According to HSE06, Ca3Mg4Sr in P4/mmm (remark: doubtful: the k-mesh, or the interpolation on it, may be too coarse) has a Voigt–Reuss–Hill shear modulus of 12.79 GPa, a VRH-averaged elastic modulus E of 32.48 GPa, an elastic tensor component C11 of 51.65 GPa, an elastic tensor component C12 of -1.14 GPa, an elastic tensor component C13 of 19.26 GPa and an elastic tensor component C33 of 33.27 GPa.
At the MEAM (force field) level, CoNi7 in Fm-3m shows a Voigt–Reuss–Hill shear modulus of 94.16 GPa, a VRH-averaged elastic modulus E of 243.3 GPa, an elastic tensor component C11 of 272.8 GPa, an elastic tensor component C12 of 156.1 GPa, an elastic tensor component C44 of 129.8 GPa and a Voigt-Reuss-Hill Poisson ratio ν_VRH of 0.292.
According to PET-OMat-S (machine-learned potential), Al4Cr3Mg4 in Cm has a Voigt–Reuss–Hill shear modulus of 30.80 GPa, a VRH-averaged elastic modulus E of 79.85 GPa, a Voigt-Reuss-Hill Poisson ratio ν_VRH of 0.296, a longitudinal wave velocity of the polycrystalline aggregate of 5.788 km/s, a S-wave velocity of the polycrystalline material of 3.115 km/s and a Debye temperature from elastic wave velocities of 401.3 K.
At the PET-MAD-S 1.6 (machine-learned potential) level, Cu2CdSnTe4 in Aem2 shows a Voigt–Reuss–Hill shear modulus of 15.07 GPa, a VRH-averaged elastic modulus E of 40.62 GPa, a Voigt-Reuss-Hill Poisson ratio ν_VRH of 0.347, a longitudinal wave velocity of the polycrystalline aggregate of 3.298 km/s, a S-wave velocity of the polycrystalline material of 1.596 km/s and a Debye temperature from elastic wave velocities of 171.0 K.
At the vdW-DF-C09 level, PtSe2Te2W in P-3m1 (remark: doubtful: differences from other cells or methods may come from unequal k-meshes, smearings or other settings) shows a Voigt–Reuss–Hill shear modulus of 30.77 GPa, a VRH-averaged elastic modulus E of 77.46 GPa, an elastic tensor component C11 of 138.1 GPa, an elastic tensor component C12 of 36.31 GPa, an elastic tensor component C13 of 38.49 GPa and an elastic tensor component C33 of 47.17 GPa.
At the MACE-MPA-0 (machine-learned potential) level, FeGe2Sc2Zn4 in I4/mmm (lattice parameters set to Sc2FeAl4Ge2 values) shows a Voigt–Reuss–Hill shear modulus of 41.09 GPa, a VRH-averaged elastic modulus E of 108.3 GPa, an elastic tensor component C11 of 146.0 GPa, an elastic tensor component C12 of 59.55 GPa, an elastic tensor component C13 of 82.30 GPa and an elastic tensor component C33 of 156.3 GPa.
According to PET-OMat-S (machine-learned potential), HgIn4P4S in R3m has a Voigt–Reuss–Hill shear modulus of 27.99 GPa, a VRH-averaged elastic modulus E of 72.02 GPa, an elastic tensor component C11 of 98.20 GPa, an elastic tensor component C12 of 35.84 GPa, an elastic tensor component C13 of 31.92 GPa and an elastic tensor component C33 of 110.3 GPa.
According to PBEsol, BaClPSr in R3m has a Voigt–Reuss–Hill shear modulus of 18.37 GPa, a VRH-averaged elastic modulus E of 46.30 GPa, an elastic tensor component C11 of 62.87 GPa, an elastic tensor component C12 of 20.81 GPa and an elastic tensor component C13 of 21.29 GPa.
At the SevenNet-l3i5 (machine-learned potential) level, HIOSr in C2/m shows a Voigt–Reuss–Hill shear modulus of 6.23 GPa, a VRH-averaged elastic modulus E of 17.00 GPa, a Voigt-Reuss-Hill Poisson ratio ν_VRH of 0.364, a longitudinal wave velocity of the polycrystalline aggregate of 2.735 km/s, a S-wave velocity of the polycrystalline material of 1.265 km/s and a Debye temperature from elastic wave velocities of 145.7 K.
According to PET-OMat-S (machine-learned potential), Cr6Fe7 in R-3m has a Voigt–Reuss–Hill shear modulus of 92.23 GPa, a VRH-averaged elastic modulus E of 218.6 GPa, an elastic tensor component C11 of 258.9 GPa, an elastic tensor component C12 of 58.30 GPa, an elastic tensor component C13 of 42.33 GPa and an elastic tensor component C33 of 240.1 GPa.
According to LDA, Co4Hf3V in P4/mmm (remark: doubtful) has a Voigt–Reuss–Hill shear modulus of 38.72 GPa, a VRH-averaged elastic modulus E of 109.2 GPa, an elastic tensor component C11 of 238.4 GPa, an elastic tensor component C12 of 185.2 GPa, an elastic tensor component C13 of 181.0 GPa and an elastic tensor component C33 of 263.4 GPa.
According to r²SCAN, SnGe2O6 in P-31m has a Voigt–Reuss–Hill shear modulus of 128.7 GPa, a VRH-averaged elastic modulus E of 325.8 GPa, an elastic tensor component C11 of 425.4 GPa, an elastic tensor component C12 of 166.9 GPa and an elastic tensor component C13 of 146.3 GPa.
At the MACE-MPA-0 (machine-learned potential) level, CaO4Sr in C2 shows a Voigt–Reuss–Hill shear modulus of 36.27 GPa, a VRH-averaged elastic modulus E of 95.35 GPa, a Voigt-Reuss-Hill Poisson ratio ν_VRH of 0.315, a longitudinal wave velocity of the polycrystalline aggregate of 6.020 km/s, a S-wave velocity of the polycrystalline material of 3.132 km/s and a Debye temperature from elastic wave velocities of 429.4 K.
According to PBEsol, BaFScSi in P4/nmm has a Voigt–Reuss–Hill shear modulus of 23.71 GPa, a VRH-averaged elastic modulus E of 60.36 GPa, an elastic tensor component C11 of 91.59 GPa, an elastic tensor component C12 of 24.06 GPa, an elastic tensor component C13 of 32.65 GPa and an elastic tensor component C33 of 49.87 GPa.
According to PET-OMat-S (machine-learned potential), MoO6TaV2 in R3 (remark: doubtful: it relaxed to a cell whose proportions differ from the given one's by over 8%) has a Voigt–Reuss–Hill shear modulus of 66.93 GPa, a VRH-averaged elastic modulus E of 174.4 GPa, an elastic tensor component C11 of 241.5 GPa, an elastic tensor component C12 of 116.7 GPa, an elastic tensor component C13 of 106.9 GPa and an elastic tensor component C33 of 192.9 GPa.
According to PET-OMAD-S+D3(BJ) (machine-learned potential), BeCd6S7 in R3 has a Voigt–Reuss–Hill shear modulus of 20.17 GPa, a VRH-averaged elastic modulus E of 55.11 GPa, an elastic tensor component C11 of 100.5 GPa, an elastic tensor component C12 of 53.87 GPa, an elastic tensor component C13 of 49.35 GPa and an elastic tensor component C33 of 109.7 GPa.
According to PET-OMat-S (machine-learned potential), Cs2Cu2HfSe4 in C222 has a Voigt–Reuss–Hill shear modulus of 17.49 GPa, a VRH-averaged elastic modulus E of 43.15 GPa, a Voigt-Reuss-Hill Poisson ratio ν_VRH of 0.234, a longitudinal wave velocity of the polycrystalline aggregate of 3.004 km/s, a S-wave velocity of the polycrystalline material of 1.771 km/s and a Debye temperature from elastic wave velocities of 189.4 K.
According to MACE-MPA-0 (machine-learned potential), Co7Rh in Imm2 has a Voigt–Reuss–Hill shear modulus of 95.35 GPa, a VRH-averaged elastic modulus E of 247.4 GPa, a Voigt-Reuss-Hill Poisson ratio ν_VRH of 0.297, a longitudinal wave velocity of the polycrystalline aggregate of 5.946 km/s, a S-wave velocity of the polycrystalline material of 3.193 km/s and a Debye temperature from elastic wave velocities of 471.1 K.
At the MEAM (force field) level, CoFe5Mn2 in Imm2 shows a Voigt–Reuss–Hill shear modulus of 48.00 GPa, a VRH-averaged elastic modulus E of 131.8 GPa, a Voigt-Reuss-Hill Poisson ratio ν_VRH of 0.372, a longitudinal wave velocity of the polycrystalline aggregate of 5.481 km/s, a S-wave velocity of the polycrystalline material of 2.472 km/s and a Debye temperature from elastic wave velocities of 364.1 K.
At the PET-OMat-S (machine-learned potential) level, Hf4CuAu3Ge8 in I-42m shows a Voigt–Reuss–Hill shear modulus of 48.37 GPa, a VRH-averaged elastic modulus E of 126.6 GPa, an elastic tensor component C11 of 193.1 GPa, an elastic tensor component C12 of 65.28 GPa, an elastic tensor component C13 of 79.71 GPa and an elastic tensor component C33 of 157.5 GPa.
According to PET-OMat-S (machine-learned potential), Fe2Ir4Ni3 in C2/m (remark: not the ground state) has a Voigt–Reuss–Hill shear modulus of 116.8 GPa, a VRH-averaged elastic modulus E of 290.2 GPa, a Voigt-Reuss-Hill Poisson ratio ν_VRH of 0.242, a longitudinal wave velocity of the polycrystalline aggregate of 4.729 km/s, a S-wave velocity of the polycrystalline material of 2.759 km/s and a Debye temperature from elastic wave velocities of 390.5 K.
At the PET-OMat-S (machine-learned potential) level, AsC2CuMn4 in P-6m2 (lattice parameters set to Mn4AuC2As values) shows a Voigt–Reuss–Hill shear modulus of 42.75 GPa, a VRH-averaged elastic modulus E of 115.0 GPa, an elastic tensor component C11 of 224.1 GPa, an elastic tensor component C12 of 108.3 GPa, an elastic tensor component C13 of 85.52 GPa and an elastic tensor component C33 of 146.8 GPa.
According to PET-OMat-S (machine-learned potential), MnNi4Pd3 in I4/mmm has a Voigt–Reuss–Hill shear modulus of 71.74 GPa, a VRH-averaged elastic modulus E of 187.0 GPa, an elastic tensor component C11 of 225.9 GPa, an elastic tensor component C12 of 130.1 GPa, an elastic tensor component C13 of 130.5 GPa and an elastic tensor component C33 of 196.2 GPa.
According to SevenNet-0 (machine-learned potential), NbIr2Co in Ama2 has a Voigt–Reuss–Hill shear modulus of 52.98 GPa, a VRH-averaged elastic modulus E of 149.1 GPa, a Voigt-Reuss-Hill Poisson ratio ν_VRH of 0.407, a longitudinal wave velocity of the polycrystalline aggregate of 4.671 km/s, a S-wave velocity of the polycrystalline material of 1.847 km/s and a Debye temperature from elastic wave velocities of 256.5 K.
At the EAM (force field) level, CoFe3Ni4 in I4/mmm shows a Voigt–Reuss–Hill shear modulus of 58.55 GPa, a VRH-averaged elastic modulus E of 155.3 GPa, a Γ-point frequency of the computational cell's topmost phonon branch of 306.6 cm-1, a Voigt-Reuss-Hill Poisson ratio ν_VRH of 0.327, a longitudinal wave velocity of the polycrystalline aggregate of 5.163 km/s and a S-wave velocity of the polycrystalline material of 2.620 km/s.
According to PET-OMat-S (machine-learned potential), ZnAl2SnN4 in P1 has a Voigt–Reuss–Hill shear modulus of 85.39 GPa, a VRH-averaged elastic modulus E of 216.6 GPa, a Γ-point frequency of the computational cell's topmost phonon branch of 728.0 cm-1, a ΔE relative to the Pm ordered structure (46% unlike pairs) of -5.649 meV per atom, a Voigt-Reuss-Hill Poisson ratio ν_VRH of 0.269 and a longitudinal wave velocity of the polycrystalline aggregate of 7.341 km/s.
According to PET-OMat-S (machine-learned potential), Cu2CdSiS2Se2 in C2 has a Voigt–Reuss–Hill shear modulus of 26.44 GPa, a VRH-averaged elastic modulus E of 70.02 GPa, a Voigt-Reuss-Hill Poisson ratio ν_VRH of 0.324, a longitudinal wave velocity of the polycrystalline aggregate of 4.603 km/s, a S-wave velocity of the polycrystalline material of 2.347 km/s and a Debye temperature from elastic wave velocities of 283.0 K.
According to PET-OMat-S (machine-learned potential), Al5LaPd in P4/mmm has a Voigt–Reuss–Hill shear modulus of 53.87 GPa, a VRH-averaged elastic modulus E of 131.5 GPa, an elastic tensor component C11 of 161.9 GPa, an elastic tensor component C12 of 28.32 GPa, an elastic tensor component C13 of 42.06 GPa and an elastic tensor component C33 of 158.6 GPa.
According to r²SCAN, Bi2ClInS4 in C2/m has a Voigt–Reuss–Hill shear modulus of 18.68 GPa, a VRH-averaged elastic modulus E of 46.36 GPa, a Voigt-Reuss-Hill Poisson ratio ν_VRH of 0.240, a longitudinal wave velocity of the polycrystalline aggregate of 3.024 km/s and a S-wave velocity of the polycrystalline material of 1.767 km/s.
According to PBEsol, MgSe4Zn3 in Cm has a Voigt–Reuss–Hill shear modulus of 23.06 GPa, a VRH-averaged elastic modulus E of 61.25 GPa, a Voigt-Reuss-Hill Poisson ratio ν_VRH of 0.328, a longitudinal wave velocity of the polycrystalline aggregate of 4.343 km/s and a S-wave velocity of the polycrystalline material of 2.196 km/s.
At the MACE-MPA-0 (machine-learned potential) level, Ba2GaNbO6 in Fm-3m shows a Voigt–Reuss–Hill shear modulus of 75.19 GPa, a VRH-averaged elastic modulus E of 191.4 GPa, a Voigt-Reuss-Hill Poisson ratio ν_VRH of 0.273, a longitudinal wave velocity of the polycrystalline aggregate of 6.082 km/s, a S-wave velocity of the polycrystalline material of 3.399 km/s and a Debye temperature from elastic wave velocities of 471.9 K.
According to PET-MAD-S 1.6 (machine-learned potential), CuHfPd2 in I4/mmm has a Voigt–Reuss–Hill shear modulus of 64.29 GPa, a VRH-averaged elastic modulus E of 170.0 GPa, an elastic tensor component C11 of 206.5 GPa, an elastic tensor component C12 of 154.0 GPa, an elastic tensor component C13 of 115.2 GPa and an elastic tensor component C33 of 252.8 GPa.